Simulation summary

bare Mo(110) versus amorphous SiO2 with 4.1 OH per nm², initial uptake of MoO2Cl2 after the inhibitor (dimethylamino)trimethylsilane (100 Pa; a layer with a one-molecule gap in each cell wherever it stays), precursor at 10 Pa
functional: transition-state theory on rev-vdW-DF2//r2SCAN+rVV10 (no better than guessing on published processes)
remark: this method missed its lab check on sticking probabilities; first steps on ideal surfaces, not a film's selectivity; one patch of a glass that a learned potential made; the slab has a lower form; this approach missed its lab check on selectivity; uptake on Mo(110) may be too high
orders of magnitude by which uptake on Mo(110) is faster than on SiO$_{2}$ at 250 °C: 7.8